First-principles data

r2SCAN+rVV10 gives a free-standing (112) film of 8 cation layers cut from anatase (I41/amd) TiO2 (bare) (remark: not checked against measurements) a σ_surf along the 5.34 Å cell vector (tension-positive convention) of -1.42 N/m, a diagonal component of the surface stress tensor perpendicular to the 5.34 Å lattice vector (tension taken as positive) of -0.05 N/m and a surface shear stress magnitude along the 5.34 Å cell vector of 0.00 N/m.